Computed values

Formula	Theory	Remark	Energy change for site exchange with a surface atom [eV]
Al/Ni(100) (single adatom)	RPBE	-	-0.238
Zn/Al(100) (single adatom)	r2SCAN+rVV10	-	0.333
Mn/Cu(110) (single adatom)	r2SCAN+rVV10	-	-0.137
one W atom adsorbed on two Cu monolayers grown pseudomorphically on Ir(111)	r2SCAN+rVV10	the adatom is metastable, as it's lower once it enters or rearranges the surface; it's partly embedded in the top layer; functionals disagree on its spin; the added element's arrangement is assumed	-1.519
a single Cu adatom on one layer of pseudomorphic Ru on W(110)	GGA-PBEsol	the clean slab's structure differs between functionals; the added element's arrangement is assumed	0.808
a single Mo adatom on two layers of pseudomorphic Co on Rh(111)	GGA-PBEsol	it's partly embedded in the top layer; functionals disagree on its spin; the added element's arrangement is assumed	0.101
a single Ni adatom on Pt(100)	r2SCAN+rVV10	-	0.349
a single Co adatom on Ta(110) with Ir in a quarter of its top layer	r2SCAN+rVV10	the added element's arrangement is assumed	0.821
Cu/Fe(100) (single adatom)	RPBE	-	0.176